Computed values

crystal; case; theory; remark; average bond length for the stretching mode [Å]
α-cristobalite SiO2(101) surface with 4.9 single silanol groups per nm²; "band of the C-C stretch of CH2 bonded to C and Si (mixed with the C-C stretch of CH3 bonded to C; one mode per cell) at the reacting site after the step O-H* + Si(nPr)(OMe)3 → O-Si(nPr)(OMe)2* + MeOH, 1.6 nm² cell"; DFT-PBEsol; the product may have lower forms; 1.533